Simulation summary

We ran r2SCAN+rVV10 on Nb3I7Cl in #156 and found that its ⟨q_Bader⟩(Nb) is 1.28 e, its ⟨q_Bader⟩(I) is -0.45 e and its ⟨q_Bader⟩(Cl) is -0.66 e.
We ran r2SCAN on K5CmMo4O16 in #10 and found that its ⟨q_Bader⟩(K) is 0.88 e, its average QTAIM charge on Cm is 2.23 e, its ⟨q_Bader⟩(Mo) is 2.70 e and its ⟨q_Bader⟩(O) is -1.09 e.
When Mn2YSi in #160 is calculated with r2SCAN, the ⟨q_Bader⟩(Y) is 1.64 e, the ⟨q_Bader⟩(Mn) is -0.16 e and the ⟨q_Bader⟩(Si) is -1.31 e.
When Ga2RhMg3 in #71 is calculated with r2SCAN, the ⟨q_Bader⟩(Mg) is 1.51 e, the ⟨q_Bader⟩(Rh) is -1.69 e and the ⟨q_Bader⟩(Ga) is -1.42 e.
We ran r2SCAN on NbCuSe2 in #11 and found that its ⟨q_Bader⟩(Cu) is 0.35 e, its ⟨q_Bader⟩(Nb) is 1.30 e and its ⟨q_Bader⟩(Se) is -0.82 e.
We ran r2SCAN on RhCoZr2 in #31 and found that its ⟨q_Bader⟩(Zr) is 1.47 e, its ⟨q_Bader⟩(Co) is -1.17 e and its ⟨q_Bader⟩(Rh) is -1.76 e.
We ran r2SCAN on Pd6In2Sb in P-62m and found that its ⟨q_Bader⟩(Pd) is -0.33 e, its ⟨q_Bader⟩(In) is 0.68 e and its ⟨q_Bader⟩(Sb) is 0.59 e.
We ran r2SCAN on Al8Cu4YSi in #139 and found that its ⟨q_Bader⟩(Y) is 1.66 e, its ⟨q_Bader⟩(Cu) is -2.92 e, its ⟨q_Bader⟩(Al) is 1.53 e and its ⟨q_Bader⟩(Si) is -2.24 e.